DFT results

* Mo1 S1 Se1, sheet, 2L, parallel, top-layer Se over bottom-layer Mo: r2SCAN (remark: doubtful) electron affinity (EA) 5.19 eV
* ordered Mg0.5Zn0.5S0.75Te0.25 (Pmm2): PBE+D3(BJ) directional harmonic mean hole mass ⟨1/mh*⟩⁻¹ 0.586 m_0
* As2 Cd1 La1 Li1 (Pmmm): r2SCAN formation energy from the elements -0.88 eV/atom
* Sb1 Sc1 Se1 Te2, sheet, bilayer, twist angle 180°, Se above subsurface Te: PBE+D3(BJ) (remark: doubtful) ionization potential (IP) 5.62 eV
* AgYF4 (R-3m): LDA cell volume per atom 13.7 Å³/atom
* Ge1 S4 Sb2, sheet, parallel-stacked bilayer, S on top of S: LDA (remark: doubtful) work function 5.03 eV
* Co1 Cu1 Ni1 (P3m1): PET-OMat-S (machine-learned potential) formation energy from the elements 0.05 eV/atom
* Nb1 S3 Se2 Ta2 Te3 W1 (P3m1), superlattice period 1 + 1: r2SCAN (remark: doubtful: it includes the strain energy of another functional's geometry) formation energy from the elements -0.71 eV/atom
* matlockite-type BaFI: PBE (remark: doubtful) directional harmonic mean hole mass ⟨1/mh*⟩⁻¹ 0.885 m_0
* Ge1 O4 V1 (P-421m), superlattice period 2 + 2: PBEsol formation energy from the elements -2.09 eV/atom
* ordered InSe0.5S0.5, sheet, 2L, θ = 180°, Se atop In: PBE+D3(BJ) cell length a 3.939 angstrom, average distance from each atom to its closest neighbor 2.593 angstrom, thickness d from the bottommost to the topmost atom 13.53 angstrom, vertical separation of the two layer centers 8.253 angstrom
* ordered Sr0.5Ca0.5H2 (P4/mmm), superlattice period 1 + 1: r²SCAN+D3(BJ) formation energy from the elements -0.65 eV/atom
* ordered Mo0.5W0.5Se0.25Te1.75 (Pm), superlattice period 2 + 2: rev-vdW-DF2 density ρ 8.534 g/cm³, average distance from each atom to its closest neighbor 2.687 angstrom, cell length a 6.069 angstrom, lattice parameter b 3.505 angstrom, cell parameter along the c axis 28.03 angstrom, angle between the a and c axes of the conventional cell 90.03 deg
* S1 Se1 W1, sheet, 2L, parallel, top-layer S over bottom-layer W: vdW-DF-cx theoretical band gap 1.14 eV
* antimony selenide, sheet, bilayer, one layer rotated by 180°, Se over deeper-lying Se: revPBE+D3(BJ) ionization potential (IP) 5.03 eV
* HfZrCN (P-6m2), 4 + 4 superlattice: r2SCAN (remark: doubtful: it includes the strain energy of another functional's geometry) formation energy from the elements -1.41 eV/atom
* Mo1 S1 Te1 (R3m): PET-OMat-S+D3(BJ) (machine-learned potential) formation energy from the elements -0.60 eV/atom
* B1 C1 Hf2 N1 Zr1 (Pm), superlattice period 1 + 1: PBEsol average distance d_avg from N to the 6 nearest atoms 2.323 angstrom, average distance d_avg from B to the 6 nearest atoms 2.335 angstrom
* indium monotelluride, sheet, 2L, θ = 180°, Te atop In: LDA (VWN) (remark: doubtful: it includes the strain energy of another functional's geometry) bilayer binding energy 0.173 J/m²
* Hf1 S1 Se1, sheet: PET-MAD-S 1.6+D3(BJ) (machine-learned potential) formation energy from the elements -1.64 eV/atom
* ordered Na0.5Li0.5BiTe2 (I-4m2), superlattice period 1 + 1: r2SCAN electron band mass 0.07 m_0
* ZnTiCSe (Pmm2): PBE+SOC density of states N(E) averaged over approximately EF ± 0.4 eV 0.181 states/eV per atom
* YAuSn (P63mc): r2SCAN (remark: doubtful) density of states N(E) averaged over approximately EF ± 0.4 eV 0.135 states/eV per atom
* Ba1 O6 Ru1 Sr1 Ti1 (P4/mmm), superlattice period 2 + 2: PBE (remark: doubtful: the k-mesh, or the interpolation on it, may be too coarse) total magnetic moment per atom 0.11 μ_B/atom